Computed values

Task: estimate the GGA-PBEsol result for Cs<sub>6</sub>KNaS<sub>4</sub> (No. 121).
Answer: harmonic mean of the directional hole effective masses 1.958 m_0 and highest Γ-point phonon frequency of the simulation cell 180.0 1/cm

Q: What does PBEsol+U give for scheelite-type USiO<sub>4</sub> (remark: doubtful)?
A: The electronic density of states near the Fermi level (within about 0.4 eV) is 0.311 states/eV per atom and the near-E<sub>F</sub> spin polarization is 100 %.

Q: What does r²SCAN give for the SrAg<sub>2</sub>InGa(010) surface (No. 44) (d<sub>slab</sub> = 6.7 Å)?
A: The calculated bandgap is 0.0 eV.

Task: estimate the HISS result for the Ti<sub>4</sub>Ir<sub>2</sub>Co(0001) surface (No. 166) (d<sub>slab</sub> = 13.8 Å) (remark: doubtful: it includes the strain energy of another functional's geometry).
Answer: surface formation energy 1.6 J m-2

Q: What does BEEF-vdW give for Bi incorporated on the Ti sublattice (Bi<sub>Ti</sub>) in Ti<sub>2</sub>GaN MAX phase (1 in every 16 substituted) (remark: doubtful: it includes the strain energy of another functional's geometry)?
A: The substitutional energy is 5.3 eV.

Q: What does BLYP give for the IrCo<sub>5</sub>Ni(100) surface (No. 107) (d<sub>slab</sub> = 6.3 Å)?
A: The total magnetic moment per atom is 1.3 μB per atom.

Task: estimate the GGA-PBEsol result for Re incorporated on the Zn sublattice (Re<sub>Zn</sub>) in LiNbO3-type ZnTiO<sub>3</sub> (1 in every 8 substituted) (remark: doubtful: two programs disagree under PBEsol).
Answer: largest local spin magnetic moment μ<sub>spin</sub> 0.722 μ_B

Q: What does HSE give for S incorporated on the Sb sublattice (S<sub>Sb</sub>) in Sc<sub>4</sub>AsSbBi<sub>2</sub> (No. 10) (1 in every 4 substituted)?
A: The electronic density of states near the Fermi level (within about 0.4 eV) is 0.184 states/eV per atom.